{"formula": "monoclinic (P21/c) Hf0.5Zr0.5O2 with Ca on 3.12% of the cation sites and W on 3.12% of the cation sites", "case": "stress-free, one quasi-random Hf15Zr15CaWO64 cell", "xc": "r2SCAN+rVV10", "remark": "not checked against measurements", "B_VRH [GPa]": 170, "G_VRH [GPa]": 96}